Calculated properties

Task: estimate the GGA-PBEsol result for diffusion of interstitial Rh along the Σ3(112)[1-10] symmetric tilt grain boundary of RhAl with the CsCl structure (remark: not checked against measurements).
Answer: migration barrier in the easiest direction minus the bulk's, plus the segregation energy -2.10 eV